## FeSe, two-dimensional (2D) nanosheet, -2% uniaxial strain along the shortest lattice vector
DFT (LDA) results
remark: doubtful
electron work function: 4.55 eV

## GaCu2BSe4 (I-4)
DFT-r2SCAN results
calculated direct band gap: 1.374 eV

## Cs2BrI (P4/mmm)
DFT (LDA) results
remark: without LO-TO splitting
maximum zone-center phonon frequency (no LO-TO splitting): 93 cm-1

## Al2NiLi (Fm-3m), at p = 8 GPa
DFT-PBE results
remark: without LO-TO splitting
maximum zone-center phonon frequency (no LO-TO splitting): 513 cm-1